Calculated properties

orthorhombic Fe2Ni5Pd [Pbam]
functional: DFT-PBEsol
DOS near EF (about ±0.4 eV): 0.882 states/eV per atom
spin polarization around the Fermi energy: -63.11 %
largest atomic spin magnetic moment: 2.919 Bohr magnetons

cubic Mg6W [Fm-3m]
functional: revTPSS
E_f: 0.39 eV atom⁻¹